{"compound": "HZO", "space_group": "P-1", "system": "oxygen-site silicon (Si_O), chemically ordered alloy, 2i lattice site, neighbour shell of 1 Hf, 2 Zr and 1 O with mean radius 2.20 Å", "method": "HSE06", "remark": "this charge state isn't settled", "Δr(Si) from the lattice site, q = +6 [Å]": 1.58}